First-principles data

Cd6TeSSe4 (space group Cm) | revPBE (remark: doubtful: it includes the strain energy of another functional's geometry) | enthalpy of mixing ΔH_mix from the Cm end members Cd3SSe2 and Cd3TeSe2 1.740 meV/atom